Simulation summary

Calculations on Hf on Si's site in beta-Si3N4 [P63/m] (charge -2) with r2SCAN meta-GGA yield a shortest Hf–N distance around Hf (×2) of 2.00 Å, a spring constant along the Hf–N axis for each of the 2 nearest N atoms of 17.0 eV/Å², a d(Hf–N) for the 3rd nearest N atom of 2.04 Å, a Hf–N stretching force constant for the 3rd nearest N atom of 16.2 eV/Å², a 4th shortest Hf–N interatomic distance of 2.10 Å and a Hf–N stretching force constant for the 4th nearest N atom of 10.6 eV/Å².